DFT results

Formula  Space group  System  Theory  Result
Cs$_{2}$TiTeS$_{2}$  C2/m, monoclinic  -  r²SCAN  volume 39.5 Å³/atom
CoZn$_{3}$  Pm$\bar{3}$m, cubic  -  r²SCAN+rVV10  total magnetic moment per atom 0.00 μB/atom
BeZnSi$_{2}$As$_{4}$  I$\bar{4}$, tetragonal  -  DD-RSH-CAM with spin-orbit coupling  calculated VBM–CBM gap 1.66 eV
Ti4Re3Pd  P4/mmm  (421) surface  r²SCAN  specific surface energy 2.96 J m-2
CaPt$_{2}$Al$_{2}$  I4/mmm, tetragonal  -  r²SCAN  bulk modulus K 105 GPa
PdAuRe2N4  Pmm2  -  r²SCAN  bulk modulus K 282 GPa
Li$_{6}$MgTe$_{4}$  P4$_{2}$/nmc, tetragonal  -  r²SCAN  shear modulus μ 16 GPa; elastic modulus (E) 40 GPa
Ta$_{2}$VCdP$_{2}$S$_{2}$  R$\bar{3}$m, rhombohedral  -  r²SCAN  shear modulus μ 38 GPa; elastic modulus (E) 99 GPa
La$_{2}$SnO  I$\bar{4}$2d, tetragonal  -  r²SCAN  volume 27.6 Å³/atom
Fe5GeSi2  Cmcm  -  r²SCAN  formation energy per atom -0.15 eV/atom
EuGe15SiTe31  P1  -  r²SCAN+rVV10  mass per unit volume 5.41 g cm⁻³; decomposition energy (negative if stable) 51 meV atom⁻¹
Bi$_{12}$HfO$_{20}$  I23, cubic  -  r²SCAN, harmonic  softest optical mode frequency at the Γ point (r2SCAN, negative for an unstable mode) 42 1/cm; highest Γ-point phonon frequency without LO-TO splitting (r2SCAN) 696 1/cm; DFT (r2SCAN) frequency of the lowest-lying period-doubling lattice mode (imaginary taken as negative) 28 1/cm; phonon ω$_{min}$ (r2SCAN, negative if imaginary, else 0) 0 1/cm; maximum phonon frequency (r2SCAN) 696 1/cm; r²SCAN mean phonon frequency 259 1/cm